DFT results

formula; space group; case; method; remark; isotropic ⁷Li hyperfine coupling a [MHz]; axial ⁷Li hyperfine coupling b (A∥ = a + 2b) [MHz]; quadrupole coupling eQVzz/h of ⁷Li [MHz]; net spin on the atom (in its Voronoi cell) [electrons]
wurtzite GaN; P63mc; Li on Ga's site next to interstitial Li, charge 0, spin 1/2, about Cs symmetry, nucleus: Li with 4 N at 1.85 to 2.29 Å, 1 Li at 2.03 Å and 3 Ga at 2.47 to 2.58 Å, part of the defect, 3.11 Å from the atom with the most spin; PBEsol on HSE06 geometries; -; 7.71; 0.13; -0.38; 0.004
InGaZnO4; P2/m; Li on Zn's site next to Zn on Ga's site, Ga and Zn ordered in rows, charge -1, spin 1/2, about C1 symmetry, nucleus: Li with 4 O at 1.95 to 1.99 Å, part of the defect, 1.95 Å from the atom with the most spin; r2SCAN on HSE06 geometries; -; -3.39; 2.65; -0.06; -0.006
monoclinic HfO2; P21/c; Sn on Hf's site next to interstitial Li, charge 0, spin 1/2, about C1 symmetry, nucleus: Li with 5 O at 1.84 to 2.22 Å, 1 Sn at 2.40 Å and 2 Hf at 2.66 to 2.82 Å, part of the defect, 2.4 Å from the atom with the most spin; DD-PBE0 on HSE06 geometries; this charge is never the stable one; 6.94; 1.83; 0.18; 0.024
β-Ga2O3; C2/m; Li at the Ga position neighboring F at the O position (Li_Ga–F_O), charge +2, spin 3/2, on the Ga site with 4 O at a mean 1.84 Å and the O site with 4 Ga at a mean 2.01 Å, about Cs symmetry, nucleus: Li with 1 F at 1.79 Å and 3 O at 1.88 to 1.89 Å, part of the defect, 1.88 Å from the atom with the most spin; DD-PBE0 on HSE06 geometries; the ground state is unsure; -3.92; -0.82; -0.06; -0.005